Calculated properties

Crystal, Space group, Functional, Result
N2H8MoO4, "C2/m, monoclinic", r²SCAN+rVV10, elastic constant (C11) 67.5 GPa; elastic constant (C12) 26.0 GPa; elastic constant (C13) 35.8 GPa; elastic constant (C22) 40.6 GPa; elastic constant (C23) 27.6 GPa; elastic constant (C33) 74.4 GPa
Al8Ni2Ca, "Pbam, orthorhombic", DFT-r2SCAN, elastic constant (C11) 193 GPa; elastic constant (C12) 53.6 GPa; elastic constant (C13) 50.0 GPa; elastic constant (C22) 165 GPa; elastic constant (C23) 67.0 GPa; elastic constant (C33) 189 GPa
C24H22N4O6, "P-1, triclinic", r²SCAN+rVV10, elastic constant (C24) 17.3 GPa; elastic constant (C25) 5.3 GPa; elastic constant (C26) 1.1 GPa; elastic constant (C34) 19.2 GPa; elastic constant (C35) 5.2 GPa; elastic constant (C36) 2.9 GPa
MnRaP2O7, "P-1, triclinic", r²SCAN+U, elastic constant (C45) 4.9 GPa; elastic constant (C46) 1.9 GPa; elastic constant (C56) -2.2 GPa
Ta3YO9, "P1, triclinic", DFT-r2SCAN, elastic constant (C24) 7.0 GPa; elastic constant (C25) 4.0 GPa; elastic constant (C26) 15.5 GPa; elastic constant (C34) 14.7 GPa; elastic constant (C35) 9.9 GPa; elastic constant (C36) -14.1 GPa
AlK3O3, "C2/m, monoclinic", DFT-r2SCAN, elastic constant (C11) 94.3 GPa; elastic constant (C12) 20.7 GPa; elastic constant (C13) 53.9 GPa; elastic constant (C22) 68.2 GPa; elastic constant (C23) 24.5 GPa; elastic constant (C33) 65.7 GPa
SrHfO3, Pnma, DFT-r2SCAN, elastic constant (C44) 94.0 GPa; elastic constant (C55) 101 GPa; elastic constant (C66) 99.6 GPa
VCu2AgSe4, "P-42m, tetragonal", DFT-r2SCAN, elastic constant (C11) 69.3 GPa; elastic constant (C12) 17.9 GPa; elastic constant (C13) 16.0 GPa; elastic constant (C33) 56.4 GPa; elastic constant (C44) 10.4 GPa; elastic constant (C66) 18.4 GPa
BiCaO2Cl, "P21/m, monoclinic", DFT-r2SCAN, elastic constant (C46) -16.3 GPa
Ga2SbS4, "P4/nnc, tetragonal", DFT-r2SCAN, elastic constant (C11) 57.4 GPa; elastic constant (C12) -1.8 GPa; elastic constant (C13) 8.1 GPa; elastic constant (C33) 104 GPa; elastic constant (C44) 17.7 GPa; elastic constant (C66) 13.5 GPa
YSr2F8, "P-1, triclinic", DFT-r2SCAN, elastic constant (C24) -3.7 GPa; elastic constant (C25) 8.5 GPa; elastic constant (C26) -11.9 GPa; elastic constant (C34) 19.1 GPa; elastic constant (C35) 3.1 GPa; elastic constant (C36) -7.6 GPa
MoV2S6, "C2/m, monoclinic", r²SCAN+rVV10, elastic constant (C44) 46.1 GPa; elastic constant (C55) 33.9 GPa; elastic constant (C66) 32.9 GPa; elastic constant (C15) 13.4 GPa; elastic constant (C25) 2.5 GPa; elastic constant (C35) 26.1 GPa
Pd4Ba3As4, "C2/m, monoclinic", DFT-r2SCAN, elastic constant (C44) 25.1 GPa; elastic constant (C55) 35.4 GPa; elastic constant (C66) 26.3 GPa; elastic constant (C15) -1.2 GPa; elastic constant (C25) 2.8 GPa; elastic constant (C35) 8.1 GPa
Ba2CaCu2HgO6, P4/mmm, DFT-r2SCAN, elastic constant (C11) 189 GPa; elastic constant (C12) 83.1 GPa; elastic constant (C13) 38.3 GPa; elastic constant (C33) 124 GPa; elastic constant (C44) 13.5 GPa; elastic constant (C66) 69.6 GPa
Al2AuNi3Zr2, "P3m1, trigonal", DFT-r2SCAN, elastic constant (C11) 267 GPa; elastic constant (C12) 115 GPa; elastic constant (C13) 99.1 GPa; elastic constant (C33) 269 GPa; elastic constant (C44) 71.0 GPa; elastic constant (C14) 8.5 GPa
C24H20N4O4, "P-1, triclinic", r²SCAN+rVV10, elastic constant (C45) 7.1 GPa; elastic constant (C46) -1.7 GPa; elastic constant (C56) -0.9 GPa